{"compound": "In-Zn-O in the amorphous phase (In:Zn at. ratio 2:1)", "system": "O atom (of a hydroxyl; neighbours Zn at 1.96 Å (which has 4 O), In at 2.30 Å (6 O), In at 2.30 Å (5 O); H at 0.975 Å; 0.98 Å from the defect) at interstitial H (charge +1; as a hydroxyl; nearest metals In at 2.6 Å, Zn at 2.6 Å, In at 2.7 Å, In at 2.7 Å and In at 3.0 Å), convolved with a 1 eV broadening function, energies calibrated on the observed peak of ZnO", "method": "r2SCAN with half a core hole", "remark": "such values missed their lab check; a learned potential made the glass; includes a lasting rearrangement of the glass", "onset of the O K-edge absorption (where the cross-section reaches 0.25 Mb) [eV]": 533.21, "centroid of the O K-edge absorption (over 528 to 548 eV) [eV]": 540.28, "peak energy of the O K-edge absorption (1st of 4 peaks) [eV]": 538.1, "peak energy of the O K-edge absorption (2nd of 4 peaks) [eV]": 541.9, "peak energy of the O K-edge absorption (3rd of 4 peaks) [eV]": 544.1, "peak energy of the O K-edge absorption (4th of 4 peaks) [eV]": 547.2}